ScCo<sub>2</sub>BSi (space group I4mm); PET-OMat-S (machine-learned potential); bulk elastic modulus 178 GPa